MoO2Cl2 adsorbed on a full inhibitor layer of butylphosphonic acid (bound by BuPO3H2 + OH* → PC4H10O3* + H2O; 4.5 per nm²) on m-ZrO2(-111) hydroxylated with 4.5 bridging OH nm⁻² (lateral cell area: 1.33 nm²) was studied in transition-state theory on ωB97M-V//r2SCAN+rVV10 (remark: not checked against measurements; the reference layer relaxed to a lower form; with estimated vibrations), where its log10 of the rate constant for non-dissociative desorption in s⁻¹ at 250 °C equals 12.4.
Within DLPNO-CCSD(T)/CBS//B3LYP-D4 plus ωB97M-V/SMD solvation, the aqueous cleavage of the Si-O bond of Si(OH)3-OCH3 (a cluster model of deposited SiO2) by HF (3 additional explicit water molecules, 1 M etchant, associative pathway, not the lowest path found) (remark: this method missed its lab check) is found to have a ΔG‡ at 25 °C (maximum rise in G from the reactants or any prior minimum) of 89.1 kJ/mol.
Within ωB97M-V//ωB97X-D3(BJ), the gas-phase unimolecular decomposition of the GeHF2Cl cation to GeHFCl + F⁺ (remark: not checked against measurements) is found to have a dissociation energy (T = 0 K) of 10.77 eV.
Within r2SCAN, Si on Zn's site next to Sn on Zn's site in wurtzite ZnO (P63mc) (charge +2) (remark: such values missed their lab check, which had only other elements) is found to have an initial-state shift in Zn 2p core-electron binding energy (ΔCEBE) from its perfect-crystal value, for a single atom 4.7 Å from the defect center of 0.87 eV.